We ran DFT (PBEsol) on rhombohedral Ga2Li3 (space group R-3m, rhombohedral) (+5.4% shear strain between [0001] and [11-20]) and found that its EPC constant λ is 0.351 and its electronic MFP λe (T = 300 K) is 13.09 nm. We ran DFT (r2SCAN) on rhombohedral BaCO3 (space group R3m, rhombohedral) and found that its directionally averaged hole effective mass (harmonic mean) is 2.627 m0.